r2SCAN gives HfMoN2 (space group P-6m2) a formation energy of -1.1 eV per atom.